Calculated properties

| Crystal | Symmetry | System | Functional | Volume [Å³ per atom] |
|---|---|---|---|---|
| Ag5BrI4 | I4/mmm, tetragonal | biaxial ε∥ = +1%, (110) plane | PBEsol | 26.4 |
| Al2ZnZr | Cmmm, orthorhombic | - | r²SCAN+rVV10 | 16.6 |
| Al3InAu2 | P-4m2, tetragonal | - | optB88-vdW | 20.0 |
| ZrMn2 | I4/mmm | - | WC | 14.0 |